{"formula": "Bi1 Nb2 O6", "sg": "C2/m", "xc": "r2SCAN meta-GGA", "spontaneous magnetization [T]": 0.00, "abs(P(EF)) [%]": 0.00, "magnetic energy difference ΔE = E_other − EFM (lowest-energy other order) [meV per magnetic atom]": -7}
{"formula": "Mg1 Pd8 Sb2", "sg": "P4/mmm", "xc": "r2SCAN meta-GGA", "volume [Å^3/atom]": 17}
{"formula": "Na2Sn2Se3", "sg": "P21/c", "xc": "r2SCAN meta-GGA", "volume [Å^3/atom]": 29}
{"formula": "Dy12 Ge5 S28", "sg": "P1", "xc": "r²SCAN+rVV10", "mass density [g/cm³]": 5.62, "formation energy with respect to competing phases [meV atom⁻¹]": -3, "measured": "Dy6Ge2.5S14 (alloy, hexagonal, P63): density 5.52 g/cm³ (experimental density)"}
{"formula": "C8 Hf15 N8 Pt1", "sg": "P1", "xc": "r2SCAN meta-GGA", "incompressibility [GPa]": 245}
{"formula": "Be1 Ge2 N4 Zn1", "sg": "Pc", "xc": "HSE06 hybrid DFT", "ΔEf [eV atom⁻¹]": -0.4}
{"formula": "Bi1 O5 Sr1 V1", "sg": "P-1", "xc": "r²SCAN+rVV10", "incompressibility [GPa]": 43}
{"formula": "D019 Mn3Ga(0001) surface", "sg": "P6_3/mmc", "case": "slab: large", "xc": "r2SCAN meta-GGA", "r²SCAN adsorption energy of O [eV]": -1.56}